GAM predicts that a 2D form of HfZr3Se8 (space group R-3m) (1 ML) has an E_vac − E_CBM of 4.89 eV.
r2SCAN+rVV10 predicts that a Rh atom occupying a Ge lattice site in Mn2CoGe (space group F-43m) (substitution level 1/8) has a substitution energy of -0.16 eV.
r²SCAN predicts that As substituting for Sn in antiperovskite Sr3SnO (space group Pm-3m) (1 in 7) has a substitution energy of -0.11 eV.
MACE-MPA-0 (machine-learned potential) predicts that the (11-20) CoPdNi3 surface (space group R3m) (thickness t = 5.1 Å) has a γ_surf of 2.03 J/m².
r2SCAN+D4 gives a 2D form of uranyl metaborate (UB2O6) (space group C2/c) (2L) (remark: doubtful) a mh* (harmonic average over directions) of 5.365 m_e.
HSE06 predicts that the (010) surface of V2Ti2O7 (space group C2/m) (12.8 Å film) has an ionization potential (IP) of 5.66 eV.
v2-sregTM gives a 2D form of SbAt3 (space group R-3) (1 ML) an E_vac − E_CBM of 4.05 eV.
r2SCAN+D3(BJ)-ATM gives the (001) surface of HfGaAl (space group P4/nmm) (20.9 Å film) a γ_surf of 1.86 J/m².
LDA gives a neutral Hg vacancy in MgHgI2 (space group P6_3/mmc) (cell size N_atoms = 32) a calculated largest eigenvalue gap in the neighborhood of the Fermi level of 2.997 eV and a calculated energy gap between occupied and unoccupied states of 2.997 eV.
r²SCAN gives a Ca atom occupying a Ba lattice site in BaNb4O6 (space group P4/mmm) (substitution level 1/4) a N(E) within ~0.4 eV of EF of 0.232 states/eV per atom.
LDA predicts that the (110) SrCaPdGa surface (space group Amm2) (thickness t = 10.7 Å) (remark: doubtful: it includes the strain energy of another functional's geometry) has a γ_surf of 0.79 J/m².
r²SCAN predicts that BaSrSn2F12 (space group R-3m) has a volume per atom of 14.4 Å³ per atom.
GGA-PBEsol gives a Mo atom occupying a Hf lattice site in Hf2Zr3CrN6 (space group P-3m1) (substitution level 1/6) (remark: doubtful: two programs disagree under PBEsol) a substitution energy of 3.05 eV.
GGA-PBEsol predicts that a neutral Ca-on-Sr antisite defect in SrCaCuGe2Si (space group Fmmm) (pure-element reservoirs, 24-atom supercell) has an E_f of 0.07 eV.
HSE06 predicts that the (010) TiCu3O4 surface (space group Cm) (thickness t = 7.3 Å) has a N(E) within ~0.2 eV of EF of 0.261 states/eV per atom.
HSE06 gives a Hg atom occupying a Zn lattice site in Cd3ZnSe3Te (space group Pm) (substitution level 1/4) a calculated largest eigenvalue gap in the neighborhood of the Fermi level of 1.377 eV and a calculated energy gap between occupied and unoccupied states of 1.377 eV.